First-principles data

| crystal | symmetry | system | method | result |
|---|---|---|---|---|
| Ta3VTe8 | P3m1 | - | GGA-PBEsol | total magnetic moment per atom 0.06 μ_B/atom |
| Ti3Co3Ge2Si | P-6 | under biaxial strain of +2% in the (0001) plane, other dimensions fixed | revPBE | electronic density of states near the Fermi level (within about 0.2 eV) 0.858 states/eV per atom |